DFT results

* Nb5Si3 (space group I4/mcm): r²SCAN ρ(300 K) 25 micro-ohm cm [measured: resistivity = 40 μΩ cm]